Simulation summary

A (11-20)-oriented surface of In2Sc2S [R-3m] (film 8.7 angstroms in thickness) was studied in r²SCAN, where its calculated band gap equals 0.00 eV.

Within HISS, a (100)-oriented surface of Ag2BaBSe4 [I-42m] (film 6.8 angstroms in thickness) (remark: doubtful: it includes the strain energy of another functional's geometry) is found to have a surface energy of 0.41 J/m2.

A (100)-oriented surface of NiPdFe2 [I4/mmm] (film 3.6 angstroms in thickness) was studied in GGA-PBEsol, where its net moment equals 1.78 μB/atom.

Cd substituting for Ga (site 1 of 6) in Ga2NP [Cm] (1 in 12) was studied in r²SCAN+SOC (remark: doubtful: it includes the strain energy of another functional's geometry), where its substitution energy equals 1.45 eV.